Calculated properties

Q: What does r²SCAN+U give for Mn2TaMoO6 (space group R3)?
A: The total magnetic moment per atom is 0.7 μ_B/atom.

Task: estimate the r²SCAN+U result for the yttrium magnesium cobalt oxide Y₂MgCoO₆ (space group P2₁/c).
Answer: cell volume per atom 11 Å^3/atom

Q: What does DFT-PBE give for the terbium cobalt beryllium silicide TbCoBeSi (space group Cmcm)?
A: The ΔEf is -0.5 eV/atom.

Task: estimate the DFT-PBE result for Al1 F2 H1 O1 (space group Pnma).
Answer: total magnetic moment per atom 0.0 μ_B/atom